DFT results

Task: estimate the r²SCAN+rVV10 result for Pt4ZrSTe9 (Cm) (on the lattice of Hf4ZrSTe9).
Answer: average nearest-neighbor distance 2.656 Å and mean first-shell distance at the Pt site 2.676 Å

Q: What does PBEsol give for cubic Nb4Co4SiGe3 (#215) (on the lattice of V4Co4SiGe3)?
A: The average nearest-neighbor distance is 2.341 Å and the mean distance between the niobium site and the 4 closest atoms is 2.349 Å.

Q: What does r2SCAN give for hexagonal H4MnNBr3 (#173) (on the lattice of H4FeNBr3)?
A: The average nearest-neighbor distance is 1.675 Å and the mean distance between the manganese site and the 6 closest atoms is 2.670 Å.

Q: What does r2SCAN give for rhombohedral Hf4Mo (#166) (on the lattice of Ta4Mo)?
A: The average nearest-neighbor distance is 2.669 Å and the mean first-shell distance at the Hf site is 2.952 Å.

Q: What does r2SCAN give for monoclinic Al5Ga3P6Sb2 (#8) (on the lattice of Al5Ga3As6Sb2)?
A: The average nearest-neighbor distance is 2.463 Å and the mean distance between the phosphorus site and the 4 closest atoms is 2.467 Å.

Task: estimate the r²SCAN+rVV10 result for tetragonal tin monotelluride (SnTe) (#139) (on the lattice of PbTe).
Answer: average nearest-neighbor distance 2.891 Å and mean distance between the tin site and the 6 closest atoms 3.314 Å

Q: What does r2SCAN give for monoclinic Nb4Co3Ni3Cu2 (#6) (+1.6% biaxial strain in the (001) plane, other dimensions held)?
A: The average nearest-neighbor distance is 2.504 Å, the shortest Nb–X distance (X in the first shell) is 2.734 Å and the largest Nb–ligand distance in the first coordination shell is 3.029 Å.

Task: estimate the r2SCAN result for Ti3Te4 (R-3) (+2% biaxial strain in the (0001) plane, other dimensions held).
Answer: average nearest-neighbor distance 2.721 Å, shortest Te–X distance (X in the first shell) 2.716 Å and largest Te–ligand distance in the first coordination shell 2.896 Å

Task: estimate the r²SCAN+D3(BJ) result for monoclinic Nb2Mo3Se10 (#8) (-3.6% biaxial strain in the (001) plane, other dimensions held).
Answer: average nearest-neighbor distance 2.525 Å, shortest Nb–X distance (X in the first shell) 2.523 Å and largest Nb–ligand distance in the first coordination shell 2.603 Å

Q: What does HSE06+D3 give for Ti2Br3ClI2 (Pm) (+3% shear strain between [001] and [010])?
A: The average nearest-neighbor distance is 2.538 Å, the shortest I–X distance (X in the first shell) is 2.713 Å and the largest I–ligand distance in the first coordination shell is 2.830 Å.

Task: estimate the HSE06+D3 result for 1T-hafnium(IV) sulfide (+2% uniaxial strain along [0001], other dimensions held).
Answer: average nearest-neighbor distance 2.533 Å, shortest S–X distance (X in the first shell) 2.533 Å and largest S–ligand distance in the first coordination shell 2.533 Å

Q: What does HSE06 give for trigonal Sr3CdSb2O9 (#164) (on the lattice of Sr3ZnSb2O9)?
A: The average nearest-neighbor distance is 2.109 Å and the mean distance between the cadmium site and the 6 closest atoms is 2.133 Å.

Q: What does PBEsol give for Mg3HgSe4 (Pmm2) (on the lattice of Cd3HgSe4)?
A: The average nearest-neighbor distance is 2.632 Å and the mean distance between the magnesium site and the 4 closest atoms is 2.624 Å.

Q: What does r2SCAN give for In2Ga2PSb3 (P3m1) (-2.4% biaxial strain in the (0001) plane, other dimensions held)?
A: The average nearest-neighbor distance is 2.615 Å, the shortest P–X distance (X in the first shell) is 2.537 Å and the largest P–ligand distance in the first coordination shell is 2.538 Å.

Task: estimate the r2SCAN result for orthorhombic NbVN2 (#25) (+1.5% uniaxial strain along [010], other dimensions held).
Answer: average nearest-neighbor distance 2.138 Å, shortest N–X distance (X in the first shell) 2.112 Å and largest N–ligand distance in the first coordination shell 2.190 Å

Task: estimate the r2SCAN result for trigonal SrNiSeO6 (#149) (on the lattice of SrNiTeO6).
Answer: average nearest-neighbor distance 1.916 Å and mean distance between the selenium site and the 6 closest atoms 1.824 Å